Calculations on the gas-phase protolysis MoH2Cp2 + CH3CH(CH3)OH → MoH(CH3CH(CH3)O)Cp2 + H2 with ωB97M-V//ωB97X-D3(BJ) yield an Eckart tunneling coefficient of the highest-lying transition state at 100 °C of 3.2, an Eckart tunneling coefficient of the highest-lying transition state at 200 °C of 1.9, an Eckart tunneling coefficient of the highest-lying transition state at 300 °C of 1.5 and an Eckart tunneling coefficient of the highest-lying transition state at 400 °C of 1.4.
Calculations on the gas-phase insertion MoHCp(CO)3 + SiCl2 → Mo(SiHCl2)Cp(CO)3 with ωB97M-V//ωB97X-D3(BJ) yield an Eckart tunneling coefficient of the highest-lying transition state at 100 °C of 1, an Eckart tunneling coefficient of the highest-lying transition state at 200 °C of 1, an Eckart tunneling coefficient of the highest-lying transition state at 300 °C of 1 and an Eckart tunneling coefficient of the highest-lying transition state at 400 °C of 1.
With ωB97M-V//ωB97X-D3(BJ), we obtain for gas-phase silyl group transfer between RuOF$_{4}$ and SiH$_{2}$Cl$_{2}$ producing RuO(SiHCl$_{2}$)F$_{3}$ and HF an Eckart tunneling coefficient of the highest-lying transition state at 100 °C of 3, an Eckart tunneling coefficient of the highest-lying transition state at 200 °C of 1.9, an Eckart tunneling coefficient of the highest-lying transition state at 300 °C of 1.5 and an Eckart tunneling coefficient of the highest-lying transition state at 400 °C of 1.3.
With ωB97M-V//ωB97X-D3(BJ), we obtain for the gas-phase conversion of Mo(N(CH$_{3}$)$_{2}$)4 to Mo(N(CH$_{3}$)$_{2}$)3(SiH$_{3}$) by Si$_{2}$H$_{6}$ with elimination of SiH$_{3}$N(CH$_{3}$)$_{2}$ an Eckart tunnelling factor κ for the highest singlet-path TS at 100 °C of 1, an Eckart tunnelling factor κ for the highest singlet-path TS at 200 °C of 1, an Eckart tunnelling factor κ for the highest singlet-path TS at 300 °C of 1 and an Eckart tunnelling factor κ for the highest singlet-path TS at 400 °C of 1.